Computed values

With r²SCAN, we obtain for VMnO₂ (No. 166) a volume of 10.2 Å³ per atom.
Calculations on AlCo₈Si₄ (No. 166) with GGA-PBEsol yield a volume of 10.5 Å³ per atom.
With r²SCAN, we obtain for In₂Co₂Si₃ (No. 164) (spin-unpolarized) a volume of 16.0 Å³ per atom.
With r2SCAN+U+rVV10, we obtain for FeNb2O7 (P-1) a volume of 11.5 Å³ per atom.
With r2SCAN+rVV10, we obtain for AlCO4 (P-1) a volume of 11.4 Å³ per atom.
Calculations on Zn₆MoNb₂ (No. 36) with r²SCAN yield a volume of 14.4 Å³ per atom.
Calculations on Ta₂TiO₇ (No. 62) with r2SCAN+rVV10 yield a volume of 11.4 Å³ per atom.
With HSE06+D3, we obtain for BCNF₄ (No. 62) a volume of 13.2 Å³ per atom.